orthorhombic (Pca2_1) Hf0.5Zr0.5O2(001) ferroelectric capacitor with Mo(110) electrodes at zero bias, 8 cation planes, ordered alloy, bcc Mo strained to fit the film, single-domain abrupt model, P vs cubic fluorite, top-interface electrode layer of W instead of Mo, P↑ toward the top by TASK on r2SCAN+rVV10 geometries (remark: not checked against measurements) -> ΔΦB,n,top relative to the unmodified interface 0.55 eV
Pt(111)/w-Al0.67Sc0.33N(0001)/Pt(111) capacitor in short circuit, N = 8 cation planes, ordered alloy, minority cation in zigzag chains, fcc Pt strained to the film, abrupt monodomain model, Ru monolayer substituted for the interfacial electrode plane at the top, polarization directed toward the bottom interface by r2SCAN+rVV10 (remark: not checked against measurements; an electrode reconstructed) -> ΔΦB,n,top relative to the unmodified interface -0.25 eV